Simulation summary

Q: What does r²SCAN+SOC give for tetragonal InGeGaTe3 (space group I4mm) ((100) biaxial strain, ε = +1%)?
A: The volume is 28.6 Å³ per atom.

Task: estimate the PET-MAD-S 1.6 (machine-learned potential) result for Fr2Na3Br2Cl3 (space group Cm).
Answer: volume 33.3 Å³ per atom

Q: What does PET-MAD-S 1.6 (machine-learned potential) give for Be2Zn2STe3 (space group Pmm2)?
A: The volume is 23.2 Å³ per atom.

Q: What does DFT-HSE06 give for tetragonal SnFeCo2 (space group P4/mmm)?
A: The volume is 13.6 Å³ per atom.